Calculated properties

- a-Al2O3 slab with 7.2 surface OH per nm², reaction Mo(CO)6 → Mo(CO)5* + CO at a full inhibitor layer of HCOOH (bound by HCOOH + OH* → CHO2* + H2O; 4.5 per nm²), 1.11 nm² surface unit cell, gas-phase pressure of 10 Pa: transition-state theory on optB88-vdW//r2SCAN+rVV10 (remark: not checked against measurements; from a constrained structure, not a true saddle; one patch of a glass that a learned potential made; the slab has a lower form; with estimated vibrations) log10 of the net rate per site in s⁻¹, ignoring competing reactions (150 °C) -21.1, log10 of the net rate per site in s⁻¹, ignoring competing reactions (250 °C) -17.0, log10 of the net rate per site in s⁻¹, ignoring competing reactions (350 °C) -14.3
- metal-insulator-metal stack of monoclinic (010) HfO2 with (001) TiN electrodes, Hf atom (bonded to 6 O at 2.00 to 2.40 Å; 5.4 Å into the monoclinic HfO2(010) from the electrode's outer plane) in a stack: DFT-r2SCAN (remark: one small model of the interface; the stack has a lower, rebuilt form) Bader charge of Hf (ground state) 2.70 e
- gaseous Cr(PF3)2, name: bis(trifluorophosphine)chromium: ωB97M-V//ωB97X-D3(BJ) Cr 3d share of the orbital emptied by vertical ionization 35 %, P 3p share of the orbital emptied by vertical ionization 30 %, Cr 4s share of the orbital emptied by vertical ionization 13 %, F 2p share of the orbital emptied by vertical ionization 10 %, share of the orbital emptied by vertical ionization that lies outside the free atoms' occupied shells 10 %, root-mean-square radius of the orbital emptied by vertical ionization 1.9 Å
- clean (010)-oriented NiSi surface (Pnma convention, b shorter than a and c), surface Ni atom (bonded to 4 Si, and to Cl of the adsorbate; 0.2 Å above the adsorbate-free surface's top heavy atom) beside intact adsorbed SiMe3Cl, 0.89 nm⁻² coverage: RPBE ΔSCF on r2SCAN+rVV10 geometries (remark: its lab check passed, but had no case like this; the thin slab distorts; the surface is metastable, as it has a lower form; its calibration, in a metal, may not carry over; at best metastable, as a reacted form is lower) core-level Ni 2p3/2 binding energy (from the Fermi level, calibrated to one measured line) 852.81 eV